Simulation summary

Formula	Symmetry	Case	Theory	Defect formation energy [eV]
Ga$_2$AlB$_2$As$_5$	R3m	neutral Ga monovacancy (site 1 of 2), 30-atom supercell, elemental reference states	GGA-PBEsol	1.7